According to DD-PBE0 on HSE06 geometries, the complex formed by a magnesium-for-silicon substitution and a phosphorus-for-carbon substitution in 4H-SiC (P6$_3$mc) (4H polytype, charge +2, spin 3/2, on the quasi-cubic site of C and the quasi-cubic site of Si, about C3v symmetry, nucleus: Si with 4 C at 1.85 to 1.93 Å, 1.89 Å from the atom with the most spin, mean of 3 alike) (remark: the isotropic part lacks core polarization) has an A$_{iso}$(²⁹Si) of 7.75 MHz and an anisotropic part b of the silicon-29 hyperfine interaction (where A∥ = a + 2b) of -0.79 MHz. At the DD-PBE0 on HSE06 geometries level, the complex formed by a substitutional selenium dopant and a substitutional zinc dopant in Si (charge +1, spin 1/2, about Cs symmetry, nucleus: Si with 4 Si at 2.36 to 2.37 Å, 3.82 Å from the atom with the most spin, mean of 2 alike) (remark: probably depends on the cell's size; the isotropic part lacks core polarization) shows an A$_{iso}$(²⁹Si) of -6.42 MHz and an anisotropic part b of the silicon-29 hyperfine interaction (where A∥ = a + 2b) of -3.91 MHz.